Simulation summary

When C2H5SH adsorbed on bare Cu(110) (undissociated, 0.93 molecules/nm²) is calculated with vdW-DF2, the shortest bond from adsorbate S to surface Cu is 2.42 Å.